First-principles data

With r2SCAN-D4//ωB97X-D3(BJ), we obtain for the dissociative (e,2e) reaction of gas-phase MgBr(NH2) leading to neutral Mg(NH2) and the Br⁺ ion (remark: not checked against measurements) a thermochemical threshold at 0 K of 16.02 eV.

With transition-state theory on rev-vdW-DF2//r2SCAN+rVV10, we obtain for the reaction O-H* + Hf(NMe2)4 → O-Hf(NMe2)3* + HNMe2 (Hf(NMe2)4 = tetrakis(dimethylamido)hafnium) at a full inhibitor layer of butyltrihydroxysilane (bound by Si(nBu)(OH)3 + H* → SiC4H11O2* + H2O; 2.8 per nm²) on amorphous SiO2 with 4.1 OH per nm² (1.45 nm² cell, gas at 10 Pa) (remark: not checked against measurements; an unconfirmed saddle; one patch of a glass that a learned potential made; the separated products may be too high; the slab has a lower form; with estimated vibrations) a log10 of the site-normalised net rate (s⁻¹) at 150 °C, parallel reactions not considered of -4.9, a log10 of the site-normalised net rate (s⁻¹) at 250 °C, parallel reactions not considered of -5.0 and a log10 of the site-normalised net rate (s⁻¹) at 350 °C, parallel reactions not considered of -5.0.